{"compound": "C2N3V5", "space_group": "R-3m", "system": "with the lattice vectors of Nb5C2N3", "method": "GGA-PBEsol", "electronic density of states near the Fermi level (within about 0.2 eV) [states/eV per atom]": 1.067, "spin polarization P close to the Fermi level [%]": 42.02, "maximum site-projected spin moment [μB]": 1.054}